## ScPd$_9$Bi$_2$ (P4/mmm, No. 123)
DFT-r2SCAN results
states at the Fermi level per eV per atom of its element (Sc 3d): 0.23
states at the Fermi level per eV per atom of its element (Pd 4d): 0.24
states at the Fermi level per eV per atom of its element (Bi 6s): 0.033
states at the Fermi level per eV per atom of its element (Bi 6p): 0.61

## Ta$_2$Pd$_8$Al (Immm, No. 71)
DFT-r2SCAN results
states at the Fermi level per eV per atom of its element (Ta 5d): 0.67
states at the Fermi level per eV per atom of its element (Pd 4d): 0.16
states at the Fermi level per eV per atom of its element (Al 3p): 0.19

## YbMn$_2$Si$_2$ (I4/mmm, No. 139)
DFT-r2SCAN results
states at the Fermi level per eV per atom of its element (Yb 5d): 0.17
states at the Fermi level per eV per atom of its element (Yb 4f): 0.73
states at the Fermi level per eV per atom of its element (Mn 3d): 0.67
states at the Fermi level per eV per atom of its element (Si 3p): 0.17

## YAg$_3$Ga (Pmmn, No. 59)
DFT-r2SCAN results
states at the Fermi level per eV per atom of its element (Y 4d): 0.82
states at the Fermi level per eV per atom of its element (Ag 4d): 0.051
states at the Fermi level per eV per atom of its element (Ga 4s): 0.043
states at the Fermi level per eV per atom of its element (Ga 4p): 0.49